First-principles data

Compound & Symmetry & Case & Functional & Remark & Result \\
\hline
infinite-layer CuO$_{2}$Sr & - & nickel atom occupying a copper lattice site, 1-in-8 replacement & GGA-PBEsol & doubtful & spin polarisation near the Fermi level -18.57 %; net μ$_{spin}$ per cell 0.935 μB \\
CoMn$_{4}$Ti$_{5}$ & P4/mmm & neutral vacancy on the cobalt sublattice, 40-atom simulation cell & r²SCAN & doubtful & spin polarisation near the Fermi level -56.07 % \\
Ba2SrV3O9 & P-3m1 & - & rVV10 & doubtful: the k-mesh, or the interpolation on it, may be too coarse & spin polarisation near the Fermi level 14.98 %; maximum local spin moment 0.260 μB \\
Co2NiCu3 & P3m1 & - & GGA-PBEsol & doubtful: the cells may be in different spin or electronic states, so their differences needn't come from the stated change & spin polarisation near the Fermi level -47.12 % \\
Sn$_{2}$V & P6$_{2}$22 & (0001) face, 4.9 Å slab & HSE & - & spin polarisation near the Fermi level -9.94 %; maximum local spin moment 3.038 μB \\
EuSn$_{2}$Zn$_{2}$ & P4/nmm & (100) face, 6.8 Å slab & HISS & - & spin polarisation near the Fermi level -14.60 %; maximum local spin moment 7.026 μB \\
Mn$_{7}$Zr$_{6}$ & R$\bar{3}$m & (10$\bar{1}$1) face, 8.4 Å slab & GGA-PBEsol & doubtful & spin polarisation near the Fermi level -2.33 %; maximum local spin moment 2.221 μB \\
FeGeTa & P$\bar{6}$2m & aluminum atom occupying a germanium lattice site (next to 6 Fe and 3 Ta), 16.7% Al doping & HSE & - & spin polarisation near the Fermi level 7.84 %; maximum local spin moment 2.832 μB \\